With optB88-vdW, we obtain for In₂Al₂N₃P (space group Pm, No. 6) (-2.4% biaxial strain in the (001) plane, indexed on the ordered cell) a calculated gap between filled and empty levels of 0.000 eV.
With rVV10, we obtain for Bi substituting for Te (site 2 of 2) in Mo2SSe2Te (space group Cm) (1 in 4) a substitution energy of 1.29 eV.
With PBEsol, we obtain for a neutral native Sr interstitial in SrPd₄Si (space group Pmma, No. 51) (cell size N_atoms = 24) a density of states within about 0.4 eV of the Fermi level of 0.404 states/eV per atom.
Calculations on a neutral P monovacancy (7-fold site) in Ca₂Mg₂CuP₃ (space group P6₃/mmc, No. 194) (cell size N_atoms = 48) with r2SCAN yield a mean outward shift of the defect site's first shell of neighbours of 0.005 Å and a largest shift of a host atom of 0.172 Å.